First-principles data

Calculations on gaseous AlMe(NH2)2 (name: diamido(methyl)aluminium) with binary-encounter-Bethe (BEB) theory on G0W0 levels//ωB97X-D3(BJ) (remark: not checked against measurements) yield an electron energy at the ionization cross section maximum of 70 eV. Calculations on gaseous CS2 (name: carbon disulfide) with binary-encounter-Bethe (BEB) theory on G0W0 levels//ωB97X-D3(BJ) (remark: not checked against measurements) yield an electron energy at the ionization cross section maximum of 64 eV.